crystal, case, method, remark, "log10 of the surface reaction rate constant relative to the adsorbed state, k in s⁻¹, T = 250 °C"
amorphous SiO2 with 4.1 OH per nm², "reaction O-[C3H9Si]* + RuCp2 → O-Ru(C5H5)* + [C3H9Si]C5H5 (RuCp2 = bis(cyclopentadienyl)ruthenium) at a full inhibitor layer of (dimethylamino)trimethylsilane (bound by SiMe3(NMe2) + H* → SiC3H9* + C2H7N; 2.8 per nm²), less one molecule per cell,, 1.45 nm² cell, gas at 10 Pa", transition-state theory on rev-vdW-DF2//r2SCAN+rVV10, not checked against measurements; a higher saddle may lie on the way; an unconfirmed saddle; one patch of a glass that a learned potential made; the slab has a lower form; with estimated vibrations, -25.9